Q: What does r2SCAN give for Sr<sub>2</sub>Pd<sub>3</sub>ZnAlGa<sub>3</sub> (No. 8)?
A: The heat of formation is -0.65 eV/atom.